DFT results

Si-N bond breaking by H2O (H3PO4-assisted, aqueous, Si3N4 cluster model Si(NH2)3-NHSi(OH)3), 3 added explicit waters, c(etchant) = 1 mol/L, along the associative path; ωB97M-V/SMD//B3LYP-D4 (remark: this method missed its lab check); electronic energy of the sixth intermediate relative to the separated reactants (adduct) -161.9 kJ/mol; electronic energy of the seventh transition state relative to the separated reactants (H transfer) -150.5 kJ/mol; electronic energy of the seventh intermediate relative to the separated reactants (adduct) -160.0 kJ/mol; electronic energy of the eighth transition state relative to the separated reactants (H transfer) -130.2 kJ/mol; electronic energy of the eighth intermediate relative to the separated reactants (adduct) -140.9 kJ/mol; electronic energy of the ninth transition state relative to the separated reactants (H transfer) -110.4 kJ/mol
SnO2 (P42/mnm) with S on 2.08% of the O sites (1.1×10²¹ cm⁻³), periodic array of neutral dopants, at the undoped r2SCAN lattice, site symmetry m, no spin-orbit coupling; r2SCAN meta-GGA (remark: not checked against measurements; another form is close in energy, and other methods may prefer it); calculated gap between the doped cell's filled and empty bands (at the sampled k-points) 1.557 eV
α-gallium sesquioxide (space group R-3c), F interstitial defect (F_i); HSE06 hybrid DFT; distance from the F atom to its nearest neighbour, Ga (charge +3) 1.89 Å; distance from the F atom to its nearest neighbour, Ga (charge +1) 1.90 Å; distance from the F atom to its nearest neighbour, Ga (charge -1) 1.88 Å
otherwise clean 2×1 surface of fully strained Si0.5Ge0.5(001) on Si, in-plane strain −2.0%, reaction Cl* + H* → HCl(g) (recombinative desorption) at the two atoms of one dimer (Si-Cl and Ge-H), 2.36 nm² surface cell; HSE06-D3(BJ)//r2SCAN+rVV10 (remark: r2SCAN+rVV10 missed its lab check on barriers; no saddle was found; one random arrangement of the alloy); activation barrier 2.43 eV; overall barrier (largest rise from any state to a later one, desorption included) 2.43 eV